1. CuNiO2 (space group C2/m), (110) surface, outermost layer O, subsurface CuNi: r2SCAN+U moment within spheres of topmost atoms (Cu) 0.43 μB, moment within spheres of topmost atoms (Ni) 1.59 μB
2. KGdS2 (space group R-3m), (10-11) surface, outermost layer half a layer of K, subsurface S: r2SCAN+rVV10 moment within spheres of topmost atoms (Gd) 6.96 μB
3. Li2EuGeS4 (space group I-42m), (110) surface, outermost layer half a layer of Li, subsurface S: DFT (r2SCAN) moment within spheres of topmost atoms (Eu) 6.88 μB
4. Nb2Mn3Ni (space group P6_3/mmc), (0001) surface, outermost layer half a layer of Ni, subsurface Nb: DFT (r2SCAN) moment within spheres of topmost atoms (Ni) 0.78 μB
5. K2NaMoF6 (space group Fm-3m), (100) surface, outermost layer half a layer of K2F2, subsurface NaMoF4: r2SCAN+U moment within spheres of topmost atoms (Mo) 1.72 μB
6. Mn2Al3 (space group P4_132), (110) surface, outermost layer half a layer of Al, subsurface Al: DFT (r2SCAN) moment within spheres of topmost atoms (Mn) 3.44 μB
7. Cu2Fe2Ge4O13 (space group P21/m), (100) surface, ending in O over half a plane of Ge, 2 O, half a plane of Ge, half a plane of Ge and Ge: r2SCAN+U moment within spheres of topmost atoms (Fe) 3.83 μB, moment within spheres of topmost atoms (Cu) 0.66 μB
8. InVF4 (space group C2/c), (100) surface, ending in half a plane of In over F: r2SCAN+U moment within spheres of topmost atoms (V) 1.50 μB
9. TbFe2Si2 (space group I4/mmm), (101) surface, ending in half a plane of Tb over Fe: DFT (r2SCAN) (remark: 4f moments left out) moment within spheres of topmost atoms (Fe) 2.50 μB
10. CePt (space group Cmcm), (001) surface, outermost layer CePt, subsurface CePt: DFT (r2SCAN) moment within spheres of topmost atoms (Ce) 1.07 μB
11. LiRhF6 (space group R-3), (01-12) surface, outermost layer F, subsurface 2 F: DFT (r2SCAN) moment within spheres of topmost atoms (Rh) 0.98 μB
12. BaMn2O(PO4)2 (space group C2), (10-1) surface, outermost layer O, subsurface O and O: r2SCAN+U moment within spheres of topmost atoms (Mn) 3.33 μB
13. Fe5Co (space group P-3m1), (10-10) surface, outermost layer 2 Fe, subsurface FeCo: DFT (r2SCAN) moment within spheres of topmost atoms (Fe) 3.04 μB, moment within spheres of topmost atoms (Co) 1.96 μB
14. CaBi2RhO6 (space group P2_1/c), (010) surface, outermost layer half a layer of O, subsurface O, BiO, CaRh, BiO, O, 2 O and O: DFT (r2SCAN) moment within spheres of topmost atoms (Rh) 0.00 μB
15. GdAu2Si2 (space group I4/mmm), (103) surface, ending in Au over Si: DFT (r2SCAN) moment within spheres of topmost atoms (Gd) 7.08 μB
16. CsSmMnSe3 (space group Cmcm), (011) surface, outermost layer Mn, subsurface Se: r2SCAN+rVV10 (remark: 4f moments left out) moment within spheres of topmost atoms (Mn) 4.16 μB